First-principles data

Task: estimate the DFT-r2SCAN result for Ag4 N2 O2 S1 (space group Pna2₁).
Answer: energy separation ΔE to the next valence band 0.27 eV

Task: estimate the r²SCAN+rVV10 result for Ag1 Mg1 Te3 Y1 (space group P2₁/m).
Answer: energy separation ΔE to the next valence band 0.05 eV

Q: What does r²SCAN+rVV10 give for B2 O12 Pb6 W1 (space group Cmcm)?
A: The energy separation ΔE to the next valence band is 0.40 eV.

Task: estimate the r²SCAN+rVV10 result for C8H15ClN4O3 (space group P-1).
Answer: energy separation ΔE to the next valence band 0.09 eV

Q: What does DFT-r2SCAN give for B4 O8 Te1 (space group C2/c)?
A: The energy separation ΔE to the next valence band is 0.18 eV.

Q: What does DFT-r2SCAN give for Hf2 N2 O1 (space group P1)?
A: The energy separation ΔE to the next valence band is 0.02 eV.

Task: estimate the r²SCAN+rVV10 result for Cs2Pd3Se4 (space group Fmmm).
Answer: energy separation ΔE to the next valence band 0.21 eV

Task: estimate the r²SCAN+rVV10 result for ordered SrTe₀.₂₅Se₀.₇₅ (space group P2/c).
Answer: energy separation ΔE to the next valence band 0.01 eV

Task: estimate the r²SCAN+rVV10 result for Ba8 Br4 N3 P1 (space group R-3m).
Answer: energy separation ΔE to the next valence band 0.00 eV

Q: What does DFT-r2SCAN give for C2 Cl9 La5 (space group P-1)?
A: The energy separation ΔE to the next valence band is 0.00 eV.

Q: What does r²SCAN+rVV10 give for Al2Se3 (space group P3m1)?
A: The energy separation ΔE to the next valence band is 0.00 eV.

Q: What does DFT-r2SCAN give for Ca6 Ge1 O8 (space group Fm-3m)?
A: The energy separation ΔE to the next valence band is 0.00 eV.

Q: What does DFT-r2SCAN give for Cu2SnS2 (space group Pm)?
A: The energy separation ΔE to the next valence band is 0.04 eV.

Q: What does r²SCAN+rVV10 give for C₁₄H₁₆Ag₂F₆N₆O₈S₂ (space group C2/m)?
A: The energy separation ΔE to the next valence band is 0.02 eV.

Q: What does DFT-r2SCAN give for Ca3 N2 O1 Zn1 (space group P4/mmm)?
A: The energy separation ΔE to the next valence band is 0.00 eV.

Q: What does DFT-r2SCAN give for NaLaHgF6 (space group P3)?
A: The energy separation ΔE to the next valence band is 0.00 eV.